Computed values

At the HSE06 on r2SCAN+rVV10 geometries level, polar orthorhombic (Pca21) ZrO₂ with Al on 6.25% of the cation sites and compensating vacancies on 1.56% of the O sites (ε = -1% (biaxial), (111) film, Zr₃₀Al₂O₆₃ SQS supercell, uniform P reversal, spacer and polar layers trading places) (remark: the polar phase is strongly distorted) shows a calculated energy gap (at the transition state) of 5.13 eV.
According to ωB97M-V//r2SCAN+rVV10, the reaction O-H* + Hf(NEtMe)4 → O-Hf(NEtMe)3* + HNEtMe (Hf(NEtMe)4 = tetrakis(ethylmethylamido)hafnium) at a full inhibitor layer of bis(dimethylamino)dimethylsilane (bound by SiMe2(NMe2)2 + H* → SiC4H12N* + C2H7N; 2.1 per nm²), less one molecule per cell, on amorphous SiO₂ with 4.1×10¹⁴ OH/cm² (lateral cell area: 1.45 nm²) (remark: not checked against measurements; one patch of a glass that a learned potential made; the reference layer relaxed to a lower form; the slab has a lower form) has an apparent barrier (transition state vs. separated reactants) of -0.74 eV, an activation energy from the adsorbed state of 0.26 eV, an adsorbed-product state energy with respect to the isolated reactants of -2.29 eV and an E(separated products) − E(separated reactants) of -1.57 eV.
According to HSE06 on r2SCAN geometries, an O atom (bonded to 1 Ga and 3 Zn; 2.89 Å from the defect) at an O vacancy holding one H (charge -1; as H on metal; the missing O was bonded to 1 Ga and 2 Zn; nearest metals Ga at 1.8 Å, Zn at 2.0 Å, Zn at 2.7 Å, Ga at 3.0 Å and Ga at 3.3 Å) in a-InGaZnO₄ (cooling rate 3 K/ps) (remark: such values missed their lab check; a learned potential made the glass; metals trap two of the electrons, and in HSE06 such forms are almost never as stable as charge +1; includes a lasting rearrangement of the glass) has a ¹⁷O quadrupole coupling constant (C_Q) of 2.37 MHz.
At the r2SCAN-D4//ωB97X-D3(BJ) level, the dissociative (e,2e) reaction of gas-phase AsFCl₂ leading to neutral AsCl₂ and the F⁺ ion (remark: not checked against measurements) shows a thermodynamic threshold (T = 0 K) of 22.03 eV.
According to transition-state theory on r2SCAN+rVV10, the reaction MoCl5 → MoCl4* + Cl* on Ru(0001) with 1 ML of H in fcc hollow sites (surface cell area 1.01 nm², p = 10 Pa) (remark: this method missed its lab check on sticking probabilities; another reaction may be faster; crowded by its periodic images; the adsorbed molecule is an ion) has an Arrhenius E_a of the reaction from the adsorbed state at 250 °C of 0.42 eV, a lg(A/s⁻¹) for the forward reaction of the adsorbed reactant, T = 250 °C of 11.7, a log10 of the surface reaction rate constant relative to the adsorbed state, k in s⁻¹, T = 250 °C of 7.6 and a log10 of the forward turnover frequency in s⁻¹ at 250 °C, neglecting the reverse reaction of 2.0.
According to rev-vdW-DF2, H substituting for S in free-standing monolayer 2H-MoS₂ (remark: such values missed their lab check) has a transition level ε(0/+) measured from the VBM of 0.48 eV, a transition level ε(0/+) measured down from the CBM of 1.25 eV, a vacuum-aligned ε(+1/0) of -5.68 eV, a transition level ε(-/0) measured from the VBM of 1.48 eV, a transition level ε(-/0) measured down from the CBM of 0.24 eV and a vacuum-aligned ε(0/-1) of -4.68 eV.
At the GGA-PBEsol level, the band of the Mo-F stretch of F bonded to Mo (mixed with the bend of OH bonded to two Al; the higher in wavenumber of 2 such; one mode per cell) at the reacting site after the step O-H* + MoF6 → O-MoF5* + HF on hydroxylated α-Al₂O₃(0001) (15.3 bridging OH/nm²) (lateral cell size 1.4 nm²) (remark: not checked against measurements; the product may have lower forms; rough, from few k-points) shows an IR band intensity per simulation cell (sum over both field directions parallel to the surface) of 41 km/mol.
According to r2SCAN ΔSCF on r2SCAN+rVV10 geometries, a surface Si atom (bonded to 4 Co; 2.9 Å below the surface's top heavy atom; one of 9 alike) of bare CoSi2(111), ending in a Si-Co-Si trilayer (remark: its lab check passed, but had no case like this) has a Si 2p3/2 core-electron binding energy (CEBE) from E_F on a scale anchored to one measured line of 99.33 eV, a ΔBE(Si 2p3/2) vs. the substrate peak of -0.06 eV, an initial-state contribution to the Si 2p3/2 core-level shift relative to the substrate peak of -0.01 eV and a final-state relaxation term in BE(Si 2p3/2) − BE(substrate Si 2p3/2) of -0.05 eV.
According to PBE0-D3(BJ), the gas-phase reaction Ta(SiMe3)F4 → TaF4 + SiMe3 (remark: not checked against measurements) has a bond dissociation enthalpy at 298 K of 234.1 kJ/mol and a ΔrS(298 K, 1 bar) of 168 J/(mol K).
According to scalar-relativistic r2SCAN, a pair of neutral H and Re atoms in vacuum (lowest-energy electronic solution found) has a HOMO level at 0.3 Å separation of -5.30 eV, a HOMO level at 0.35 Å separation of -5.30 eV, a HOMO level at 0.4 Å separation of -5.29 eV, a HOMO level at 0.45 Å separation of -5.28 eV, a HOMO level at 0.5 Å separation of -5.26 eV and a HOMO level at 0.6 Å separation of -5.20 eV.
At the HSE level, an Au dopant on a Zr site in ordered Hf₀.₅Zr₀.₅O₂ in P1̄, triclinic (ordered phase of the alloy) shows a distance between Au and its nearest neighbor O in the +1 charge state of 1.94 Å, a Δr(Au) from the lattice site, q = +1 of 0.29 Å, a distance between Au and its nearest neighbor O in the -1 charge state of 1.94 Å, a Δr(Au) from the lattice site, q = -1 of 0.78 Å, a distance between Au and its nearest neighbor O in the -2 charge state of 2.05 Å and a Δr(Au) from the lattice site, q = -2 of 0.70 Å.
According to RPBE//PBE0-D3(BJ), the gas-phase reaction Nb(CH3O)5 → Nb(CH3O)4 + CH3O (remark: not checked against measurements) has an enthalpy of reaction at 298 K of 317.3 kJ/mol.